First-principles data

* L21 VFe2Al, -1.5% [001] uniaxial strain: PET-OMat-S (machine-learned potential) strain energy 2.876 meV atom⁻¹, stress along the uniaxial loading direction (positive for tension) -5.340 GPa
* ordered Hf0.25Zr0.75O2 (space group No. 38), -1.5% isotropic strain within the (001) plane: PBE strain energy 9.297 meV atom⁻¹, mean biaxial stress (tension positive) -8.435 GPa
* CsTlF3 (space group No. 225), +1.6% isotropic strain within the (110) plane: PBEsol strain energy 1.034 meV atom⁻¹, mean biaxial stress (tension positive) 0.478 GPa
* WMoS3Se (space group P3m1), +3% biaxial strain in the (0001) plane: PBE+D3(BJ) strain energy 25.65 meV atom⁻¹, mean biaxial stress (tension positive) 7.426 GPa
* ordered Hg0.5Cd0.5Se0.5Te0.5 (space group No. 25), -1.5% isotropic strain within the (010) plane: r2SCAN strain energy 3.303 meV atom⁻¹, mean biaxial stress (tension positive) -1.024 GPa
* MgFeO2 (space group No. 166), +3% [1-100] uniaxial strain: PET-OMat-S (machine-learned potential) strain energy 3.974 meV atom⁻¹, stress along the uniaxial loading direction (positive for tension) 4.989 GPa
* ordered Sn0.5Ge0.5 (space group No. 12), +4.5% isotropic strain within the (010) plane: GFN1-xTB (tight binding) strain energy 70.03 meV atom⁻¹, mean biaxial stress (tension positive) 2.679 GPa
* Y2Zr2O7 (space group No. 227), -2.4% isotropic strain within the (001) plane: PET-OMat-S+D3(BJ) (machine-learned potential) strain energy 16.50 meV atom⁻¹, mean biaxial stress (tension positive) -8.701 GPa
* zinc-blende InSb (space group No. 216), +0.8% [111] uniaxial strain: LDA strain energy 0.460 meV atom⁻¹, stress along the uniaxial loading direction (positive for tension) 0.559 GPa
* NbReSi4 (space group C2/m), +2.4% biaxial strain in the (001) plane, other dimensions held: PET-OMAD-S (machine-learned potential) strain energy 21.86 meV atom⁻¹, mean biaxial stress (tension positive) 10.15 GPa
* cubic double perovskite Sr2CrReO6, +0.5% isotropic strain within the (001) plane: MACE-MPA-0 (machine-learned potential) strain energy 0.498 meV atom⁻¹, mean biaxial stress (tension positive) 1.263 GPa
* HfSiO4 (space group No. 69), uniaxial [010] strain of -2.4%, laterally clamped: MACE-MPA-0 (machine-learned potential) strain energy 4.948 meV atom⁻¹, stress along the uniaxial loading direction (positive for tension) -2.730 GPa
* Cd3S2Se (space group No. 12), -3.6% isotropic strain within the (001) plane: PET-MAD-S 1.6 (machine-learned potential) strain energy 23.21 meV atom⁻¹, mean biaxial stress (tension positive) -5.035 GPa
* W2AlN (space group No. 194), -2% isotropic strain within the (11-20) plane: PET-OMat-S (machine-learned potential) strain energy 13.14 meV atom⁻¹, mean biaxial stress (tension positive) -8.156 GPa
* ordered Cd0.5Zn0.5S (space group No. 160), -1% isotropic strain within the (0001) plane: PET-OMAD-S (machine-learned potential) strain energy 1.515 meV atom⁻¹, mean biaxial stress (tension positive) -1.140 GPa
* Cd2ZnS3 (space group No. 119), -3% isotropic strain within the (001) plane: AM05 strain energy 8.557 meV atom⁻¹, mean biaxial stress (tension positive) -1.995 GPa
* ordered Sn0.25Ge0.625Si0.125 (space group No. 156), +1.5% [0001] uniaxial strain: LDA strain energy 2.223 meV atom⁻¹, stress along the uniaxial loading direction (positive for tension) 1.988 GPa
* MgSnSi2O7 (space group No. 5), [001]–[010] shear strain: +2.25%: SevenNet-l3i5 (machine-learned potential) strain energy 1.716 meV atom⁻¹, shear stress 2.099 GPa
* cubic GaN, +2.4% [001] uniaxial strain: r2SCAN+rVV10 strain energy 3.252 meV atom⁻¹, stress along the uniaxial loading direction (positive for tension) 4.372 GPa
* TiVC2 (space group R-3m), -1% biaxial strain in the (11-20) plane: GFN1-xTB (tight binding) strain energy 2.415 meV atom⁻¹, mean biaxial stress (tension positive) -4.387 GPa
* half-Heusler LiMgAs, +0.75% [001] uniaxial strain: MS2 strain energy 0.277 meV atom⁻¹, stress along the uniaxial loading direction (positive for tension) 0.681 GPa
* ordered Sn0.5Si0.5O2 (space group No. 3), +1.5% [100] uniaxial strain: MACE-MPA-0 (machine-learned potential) strain energy 0.710 meV atom⁻¹, stress along the uniaxial loading direction (positive for tension) 1.017 GPa
* ordered Sn0.5Ge0.5Se2, 2D sheet, ε_biax = +1.2% in plane: PBEsol strain energy 2.899 meV atom⁻¹, mean in-plane 2D stress (positive = tensile) 1.031 N/m
* ordered Ga0.75Al0.25P0.5As0.5 (space group No. 38), -1.2% [010] uniaxial strain: GFN1-xTB (tight binding) strain energy 0.916 meV atom⁻¹, stress along the uniaxial loading direction (positive for tension) -1.125 GPa